Li2Si2O5 (Pbcn) | r²SCAN shifted to the HSE06 gap | static refractive index n(0): 1.54 | optical permittivity ε<sub>opt</sub>: 2.39 | n(589 nm): 1.55 | long-wavelength birefringence: 0.012 | birefringence Δn at 589 nm: 0.013 | V-number: 82; vs observed: Li2Si2O5 (phase not stated): refractive index 1.55
Sn2SeBrCl (P2/c) | r²SCAN+rVV10 shifted to the HSE06 gap | static refractive index n(0): 2.70 | optical permittivity ε<sub>opt</sub>: 7.29 | n(589 nm): 3.13 | long-wavelength birefringence: 0.315 | birefringence Δn at 589 nm: 0.519 | E<sub>onset</sub> (direct absorption, α = 1/μm): 1.76 eV
NaInCr<sub>2</sub>O<sub>8</sub>·2H<sub>2</sub>O (C2/m) | r²SCAN shifted to the HSE06 gap | static refractive index n(0): 1.94 | optical permittivity ε<sub>opt</sub>: 3.76 | n(589 nm): 2.01 | long-wavelength birefringence: 0.103 | birefringence Δn at 589 nm: 0.113 | V-number: 18
Ag3NbCl2F6 (C2/m) | r²SCAN shifted to the HSE06 gap | static refractive index n(0): 1.76 | optical permittivity ε<sub>opt</sub>: 3.08 | n(589 nm): 1.79 | long-wavelength birefringence: 0.098 | birefringence Δn at 589 nm: 0.111 | V-number: 25
ULi₆Se₆ (R3̄m, #166) | r²SCAN+rVV10 shifted to the HSE06 gap | static refractive index n(0): 2.30 | optical permittivity ε<sub>opt</sub>: 5.30 | n(589 nm): 2.71 | long-wavelength birefringence: 0.006 | birefringence Δn at 589 nm: 0.083 | E<sub>onset</sub> (direct absorption, α = 1/μm): 1.97 eV
C<sub>11</sub>H<sub>8</sub>Cl<sub>2</sub>CuN<sub>2</sub>O (P-1) | r²SCAN+rVV10 shifted to the HSE06 gap | static refractive index n(0): 1.85 | optical permittivity ε<sub>opt</sub>: 3.43 | n(589 nm): 1.91 | long-wavelength birefringence: 0.291 | birefringence Δn at 589 nm: 0.323 | V-number: 17
CoTi<sub>4</sub>(PO<sub>4</sub>)<sub>6</sub> (R-3) | r²SCAN+U shifted to the HSE06 gap | static refractive index n(0): 1.83 | optical permittivity ε<sub>opt</sub>: 3.35 | n(589 nm): 1.88 | long-wavelength birefringence: 0.010 | birefringence Δn at 589 nm: 0.014 | V-number: 24
potassium strontium plutonium oxide (K<sub>3</sub>Sr<sub>2</sub>PuO<sub>6</sub>) (C2/m) | r²SCAN shifted to the HSE06 gap | static refractive index n(0): 1.79 | optical permittivity ε<sub>opt</sub>: 3.22 | n(589 nm): 1.83 | long-wavelength birefringence: 0.050 | birefringence Δn at 589 nm: 0.054 | V-number: 35
Cs<sub>2</sub>PbIBrCl<sub>2</sub> (I4mm) | r²SCAN shifted to the HSE06 gap with spin–orbit coupling | static refractive index n(0): 1.91 | optical permittivity ε<sub>opt</sub>: 3.65 | n(589 nm): 2.07 | long-wavelength birefringence: 0.067 | birefringence Δn at 589 nm: 0.020 | E<sub>onset</sub> (direct absorption, α = 1/μm): 2.29 eV
PmTiSbO<sub>6</sub> (P-31c) | r²SCAN shifted to the HSE06 gap | static refractive index n(0): 1.99 | optical permittivity ε<sub>opt</sub>: 3.97 | n(589 nm): 2.04 | long-wavelength birefringence: 0.078 | birefringence Δn at 589 nm: 0.085 | V-number: 31
KNdSiSe<sub>4</sub> (P2<sub>1</sub>) | r²SCAN+rVV10 shifted to the HSE06 gap | static refractive index n(0): 2.33 | optical permittivity ε<sub>opt</sub>: 5.42 | n(589 nm): 2.46 | long-wavelength birefringence: 0.096 | birefringence Δn at 589 nm: 0.127 | V-number: 13
magnesium zinc bromide (MgZn<sub>2</sub>Br<sub>6</sub>) (C2/c) | r²SCAN+rVV10 shifted to the HSE06 gap | static refractive index n(0): 1.90 | optical permittivity ε<sub>opt</sub>: 3.62 | n(589 nm): 1.95 | long-wavelength birefringence: 0.012 | birefringence Δn at 589 nm: 0.011 | V-number: 30
Ba<sub>2</sub>MgFe<sub>2</sub>B<sub>2</sub>P<sub>4</sub>O<sub>18</sub> (P1) | r²SCAN+U shifted to the HSE06 gap | static refractive index n(0): 1.65 | optical permittivity ε<sub>opt</sub>: 2.72 | n(589 nm): 1.66 | long-wavelength birefringence: 0.037 | birefringence Δn at 589 nm: 0.039 | V-number: 60
KBeCmF<sub>6</sub> (P2<sub>1</sub>/m) | r²SCAN shifted to the HSE06 gap | static refractive index n(0): 1.47 | optical permittivity ε<sub>opt</sub>: 2.15 | n(589 nm): 1.47 | long-wavelength birefringence: 0.012 | birefringence Δn at 589 nm: 0.013 | V-number: 110
barium calcium phosphide (BaCa<sub>2</sub>P<sub>2</sub>) (P-3m1) | r²SCAN+rVV10 shifted to the HSE06 gap | static refractive index n(0): 2.48 | optical permittivity ε<sub>opt</sub>: 6.16 | n(589 nm): 2.85 | long-wavelength birefringence: 0.037 | birefringence Δn at 589 nm: 0.050 | E<sub>onset</sub> (direct absorption, α = 1/μm): 2.25 eV
C14H17F2NO4 (P-1) | r²SCAN+rVV10 shifted to the HSE06 gap | static refractive index n(0): 1.63 | optical permittivity ε<sub>opt</sub>: 2.66 | n(589 nm): 1.65 | long-wavelength birefringence: 0.125 | birefringence Δn at 589 nm: 0.141 | V-number: 48
cristobalite-like GeSe<sub>2</sub> (I-42d) | r²SCAN+rVV10 shifted to the HSE06 gap | static refractive index n(0): 2.67 | optical permittivity ε<sub>opt</sub>: 7.14 | n(589 nm): 2.94 | long-wavelength birefringence: 0.075 | birefringence Δn at 589 nm: 0.049 | E<sub>onset</sub> (direct absorption, α = 1/μm): 2.85 eV; vs observed: GeSe2 (phase not stated): refractive index 2.83 (at 589 nm, middle principal value)
CsGeON (Pca2<sub>1</sub>) | r²SCAN shifted to the HSE06 gap | static refractive index n(0): 1.89 | optical permittivity ε<sub>opt</sub>: 3.56 | n(589 nm): 1.92 | long-wavelength birefringence: 0.050 | birefringence Δn at 589 nm: 0.056 | V-number: 35
C<sub>9</sub>H<sub>9</sub>NO<sub>2</sub> (P-1) | r²SCAN+rVV10 shifted to the HSE06 gap | static refractive index n(0): 1.78 | optical permittivity ε<sub>opt</sub>: 3.17 | n(589 nm): 1.83 | long-wavelength birefringence: 0.405 | birefringence Δn at 589 nm: 0.457 | V-number: 21
KNH<sub>2</sub>SO<sub>3</sub> (Pbcm) | r²SCAN shifted to the HSE06 gap | static refractive index n(0): 1.54 | optical permittivity ε<sub>opt</sub>: 2.36 | n(589 nm): 1.55 | long-wavelength birefringence: 0.038 | birefringence Δn at 589 nm: 0.039 | V-number: 81; vs observed: refractive index 1.487 (at 589 nm, least principal value)
lithium zirconium ruthenium oxide (Li<sub>4</sub>ZrRuO<sub>6</sub>) (C2) | r²SCAN shifted to the HSE06 gap | static refractive index n(0): 2.11 | optical permittivity ε<sub>opt</sub>: 4.46 | n(589 nm): 2.32 | long-wavelength birefringence: 0.168 | birefringence Δn at 589 nm: 0.493 | E<sub>onset</sub> (direct absorption, α = 1/μm): 1.95 eV
gold fluoride (AuF<sub>2</sub>) (I4/mcm) | r²SCAN shifted to the HSE06 gap with spin–orbit coupling | static refractive index n(0): 2.36 | optical permittivity ε<sub>opt</sub>: 5.56 | n(589 nm): 3.64 | long-wavelength birefringence: 0.337 | birefringence Δn at 589 nm: 0.777 | E<sub>onset</sub> (direct absorption, α = 1/μm): 1.73 eV
Na2Pb2US6 (C2/m) | r²SCAN+rVV10 shifted to the HSE06 gap | static refractive index n(0): 2.60 | optical permittivity ε<sub>opt</sub>: 6.76 | n(589 nm): 2.93 | long-wavelength birefringence: 0.359 | birefringence Δn at 589 nm: 0.583 | E<sub>onset</sub> (direct absorption, α = 1/μm): 2.43 eV
CrSbO<sub>4</sub> (P2<sub>1</sub>/c) | r²SCAN+U shifted to the HSE06 gap | static refractive index n(0): 2.05 | optical permittivity ε<sub>opt</sub>: 4.21 | n(589 nm): 2.10 | long-wavelength birefringence: 0.143 | birefringence Δn at 589 nm: 0.151 | V-number: 31